Simulation summary

compound	space group	case	theory	remark	result
2H-AlN	-	silicon incorporated on the aluminum sublattice (Si_Al), charge 0, spin 1/2, about Cs symmetry, nucleus: Si with 4 N at 1.80 to 1.89 Å, part of the defect and with the most spin	HSE	this charge is never the stable one; the isotropic part lacks core polarization	isotropic ²⁹Si hyperfine parameter A_iso -110 MHz; ²⁹Si dipolar hyperfine coupling T (A∥ = a_iso + 2T) -21.0 MHz
non-crystalline In–Ga–Zn oxide with [In]:[Ga]:[Zn] = 1:3:6	-	Ga atom (neighbours O at 1.79, 1.79, 1.85 and 1.93 Å; nearest metal Zn at 2.84 Å), sample 2, generated by quenching, no defect introduced	LAK ΔSCF on r2SCAN geometries	not checked against measurements; a learned potential made the glass	Ga 2p core-level shift (CLS) from the mean Ga binding energy in the pristine film 0.03 eV
diamond cubic Si	Fd-3m	zinc substitutional adjacent to a gallium substitutional (Zn_Si–Ga_Si), charge 0, spin 1/2, about Cs symmetry, nucleus: Si with 4 Si at 2.35 to 2.36 Å, 2.35 Å from the atom with the most spin, mean of 2 alike	DD-PBE0 on HSE06 geometries	probably depends on the cell's size	atomic spin population (Voronoi partitioning) 0.026 electrons
Pt(111) with 3.7 F per nm² on its terrace	-	etch step *PtF4 + *F → PtF5(g) (the Pt is an adatom, and takes F from the terrace), 1.07 nm² cell	r2SCAN+rVV10	its electronic state is in doubt; other bonds change too; the open-shell product is less sure	ZPE correction to the reaction energy toward the non-interacting products 0.00 eV